[DD-PBE0 on HSE06 geometries] beta-Ga2O3 (space group C2/m), Ca on Ga's site next to Fe on Ga's site, charge -1, spin 5/2, on the Ga site with 6 O at a mean 2.00 Å and the Ga site with 6 O at a mean 2.00 Å, about C1 symmetry, nucleus: Ga with 4 O at 1.80 to 1.86 Å, 3.33 Å from the atom with the most spin (remark: the isotropic part lacks core polarization): A_iso(⁶⁹Ga) = 12.3 MHz, ⁶⁹Ga anisotropic hyperfine parameter b (A∥ = a + 2b) = 1.17 MHz
[hybrid DFT (HSE06)] zinc-blende GaP (space group F-43m, no. 216), V_Ga-N_P associate, charge -1, spin 1, about C3v symmetry, nucleus: Ga with 4 P at 2.36 to 2.37 Å, 4.64 Å from the atom with the most spin, mean of 3 alike (remark: the isotropic part lacks core polarization): A_iso(⁶⁹Ga) = -4.81 MHz, ⁶⁹Ga anisotropic hyperfine parameter b (A∥ = a + 2b) = -0.13 MHz
[r2SCAN on HSE06 geometries] wurtzite GaN (space group P63mc), Ca on Ga's site next to Cd on Ga's site, charge +1, spin 3/2, about C1 symmetry, nucleus: Ga with 4 N at 1.91 to 1.94 Å, 5.45 Å from the atom with the most spin (remark: a state with opposed spins is lower; the ground state is unsure; the isotropic part lacks core polarization; in a test radical the isotropic part was over 25% off the all-electron value): A_iso(⁶⁹Ga) = -32.4 MHz, ⁶⁹Ga anisotropic hyperfine parameter b (A∥ = a + 2b) = -0.43 MHz
[DD-PBE0 on HSE06 geometries] zinc-blende GaAs (space group F-43m, no. 216), Ga_As-Ga_As associate, charge +1, spin 1/2, about Cs symmetry, nucleus: Ga with 2 As at 2.42 Å and 2 Ga at 2.43 to 2.63 Å, 2.63 Å from the atom with the most spin (remark: the ground state is unsure; the isotropic part lacks core polarization): A_iso(⁶⁹Ga) = -35.8 MHz, ⁶⁹Ga anisotropic hyperfine parameter b (A∥ = a + 2b) = -1.55 MHz
[hybrid DFT (HSE06)] alpha-Al2O3 (space group R-3c, no. 167), Ga_Al-C_O associate, charge 0, spin 1, about C1 symmetry, nucleus: Ga with 1 C at 1.90 Å and 5 O at 1.90 to 2.11 Å, part of the defect, 1.9 Å from the atom with the most spin (remark: the isotropic part lacks core polarization): A_iso(⁶⁹Ga) = -42.2 MHz, ⁶⁹Ga anisotropic hyperfine parameter b (A∥ = a + 2b) = 6.43 MHz
[r2SCAN on HSE06 geometries] MgO (space group Fm-3m), Ga on Mg's site next to Na on Mg's site, charge -1, spin 1/2, about C2v symmetry, nucleus: Ga with 6 O at 2.08 to 2.29 Å, part of the defect and with the most spin (remark: this charge is never the stable one; the isotropic part lacks core polarization; in a test radical the isotropic part was over 25% off the all-electron value): A_iso(⁶⁹Ga) = 7899 MHz, ⁶⁹Ga anisotropic hyperfine parameter b (A∥ = a + 2b) = 5.60 MHz